rock-salt vanadium nitride / GGA-PBE / DOS within ~0.2 eV of EF: 0.832 states/eV per atom / average band velocity magnitude at EF: 4.354 10⁵ m/s
hafnium ditelluride, 2D slab, strained +1% along both in-plane axes / GGA-PBEsol / DOS within ~0.2 eV of EF: 0.212 states/eV per atom
BeZn₃S₄ (beryllium zinc sulfide) [P3m1, no. 156], ε_biax = +2% in the (112̄0) plane / PBE0@PBE / calculated energy gap: 4.25 eV
In₂GaPSb₂ [Imm2, no. 44] / PET-OMat-S (machine-learned potential) / formation energy per atom: -0.13 eV per atom